DFT results

formula & symmetry & case & functional & remark & calculated smallest direct gap [eV] & experiment \\
\hline
Si5GeN8 & Pm & - & PBEsol & - & 3.969 & - \\
cubic Cs$_{2}$AgGaBr$_{6}$ & - & - & HSEsol & - & 0.951 & - \\
Na2CaSnO4 & C2/m & +1.6% biaxial strain in the (010) plane, other dimensions held & PBEsol & - & 1.944 & - \\
CdZnTe2 & R3m & -3.6% biaxial strain in the (0001) plane, other dimensions held & revTPSS & - & 0.941 & - \\
CsAlSiO4 & P63 & - & PBEsol & - & 4.756 & - \\
HfTi3O8 & P-4m2 & +2.25% shear strain between [110] and [001] & PBEsol & doubtful: the cells may differ in a second way, such as a distortion that only some of them made, so their differences needn't come from the stated change & 2.257 & - \\
Sc2InAl2N5 & Immm & +3% uniaxial strain along [100], other dimensions held & r2SCAN+rVV10 & - & 2.239 & - \\
lanthanum lutetium oxide (LaLuO$_{3}$) & P3m1, No. 156 & - & HSEsol & - & 5.804 & LaLuO3 (perovskite, Pnma): optical gap = 5.6 eV \\
K$_{2}$Li$_{8}$TaNbO$_{10}$ & P1, No. 1 & +1.6% biaxial strain in the (010) plane & optB88-vdW & - & 4.196 & - \\
Sr2HfZrN4 & C2/m & +1.5% uniaxial strain along [100] & HSE06@PBE & - & 1.655 & - \\
wurtzite AlSb & P63mc & at 0.5 GPa & PBE & - & 0.973 & AlSb (zincblende, F-43m) at ambient pressure: smallest direct gap = 2.22 eV \\
cubic hafnium oxide & - & - & r2SCAN0 & - & 6.566 & HfO2 (phase not stated): smallest direct gap = 5.9 eV \\
Cd$_{2}$ZnF$_{6}$ & Immm, No. 71 & - & LDA & - & 3.284 & - \\
arsenic triiodide (AsI$_{3}$) & R-3, No. 148 & at 2 GPa & rev-vdW-DF2 & - & 1.815 & - \\
zinc blende copper(I) bromide & - & - & HSEsol & - & 2.007 & band gap = 2.94 eV (298 K) \\
CaZn$_{2}$S$_{2}$Se & P3m1, No. 156 & - & HSE06@PBE & - & 2.660 & - \\